Calculated properties

CCSD(T)//ωB97X-D3(BJ) gives the gas-phase ion-pair formation e⁻ + PbOF → PbF⁺ + O⁻ + e⁻ (remark: not checked against measurements) a thermochemical threshold energy at 0 K of 8.78 eV.
r2SCAN-D4//ωB97X-D3(BJ) gives the gas-phase ion-pair formation e⁻ + TeH(iPr) → TeH⁻ + iPr⁺ + e⁻ (remark: not checked against measurements) a thermochemical threshold energy at 0 K of 7.26 eV.
r2SCAN-D4//ωB97X-D3(BJ) predicts that the gas-phase ion-pair formation e⁻ + SiHMe(OEt)2 → SiMe(OEt)2⁺ + H⁻ + e⁻ (remark: not checked against measurements) has a thermochemical threshold energy at 0 K of 9.02 eV.
r2SCAN-D4//ωB97X-D3(BJ) predicts that the gas-phase ion-pair formation e⁻ + InBr3(NCMe) → InBr3⁻ + MeCN⁺ + e⁻ (NCMe: acetonitrile) (remark: not checked against measurements) has a thermochemical threshold energy at 0 K of 10.00 eV.
PBE0-D3(BJ)//ωB97X-D3(BJ) gives BH⁻ formation from gaseous BH(OH2) by electron-induced dipolar dissociation with loss of H2O⁺ (remark: not checked against measurements; a structure keeps a stray imaginary mode; the neutral has a lower form) a thermochemical threshold energy at 0 K of 12.50 eV.
B2GP-PLYP-D3(BJ)//ωB97X-D3(BJ) predicts that the gas-phase dissociative ionization e⁻ + MoCp(CO)2(NO) → MoCp(CO)(NO)⁺ + CO + 2 e⁻ (remark: not checked against measurements; the double hybrid and the other functionals disagree; spin-contaminated) has a thermochemical threshold energy at 0 K of 10.22 eV.
ωB97M-V//ωB97X-D3(BJ) gives the gas-phase dissociative ionization e⁻ + [InF3]2 → InF3⁺ + InF3 + 2 e⁻ (remark: not checked against measurements) a thermochemical threshold energy at 0 K of 15.02 eV.
ωB97M-V//ωB97X-D3(BJ) predicts that the gas-phase dissociative ionization e⁻ + Sn(CH2Ph)Cl3 → SnCl3 + CH2Ph⁺ + 2 e⁻ (remark: not checked against measurements) has a thermochemical threshold energy at 0 K of 9.59 eV.